DFT results

crystal & system & method & remark & ΔRA relative to the clean boundary [fΩ m²] & specific resistance [fΩ m²] & average electron reflection coefficient [%] & Landauer conductance divided by cross-sectional area [×10¹⁵ S/m²] \\
\hline
Mn substituting for Al at the Σ5 (310)[001] symmetric tilt grain boundary in CsCl-type RuAl & 1.18 solute atoms per nm² & r2SCAN + Landauer transport & this method missed its lab check on pure metals' clean boundaries; what a magnetic solute adds depends strongly on the functional; may not be converged & 0.050 & 2.44 & 76.1 & 0.3120 \\